First-principles data

| Formula | Case | Theory | Remark | Result |
|---|---|---|---|---|
| (0001) surface of β-Si₃N₄ covered with NH₂ (6.0 nm⁻²) and NH (6.0 nm⁻²) | reaction N-H* + N-Sn(NMe2)3* → (N)2Sn(NMe2)2* + HNMe2 (later ligand exchange; following N-H* + Sn(NMe2)4 → N-Sn(NMe2)3* + HNMe2; the grafted Sn is bonded to one NH of the surface), 1.50 nm² supercell | r2SCAN+rVV10 | - | zero-point correction to the reaction barrier -0.11 eV |
| amorphous Ga-Zn mixed oxide with a molar Ga-to-Zn ratio of 1:2 | Zn atom (bonded to 4 O; 3.90 Å from the defect) at interstitial H (charge -1; as a hydroxyl; nearest metals Zn at 2.5 Å, Ga at 2.5 Å, Zn at 2.6 Å, Zn at 2.7 Å and Zn at 3.0 Å) | r2SCAN meta-GGA | such values missed their lab check; a learned potential made the glass; metals trap two of the electrons, and in HSE06 such forms are almost never as stable as charge +1; includes a lasting rearrangement of the glass | electric quadrupole interaction constant C_Q(⁶⁷Zn) 29.1 MHz; EFG asymmetry parameter η 0.75 |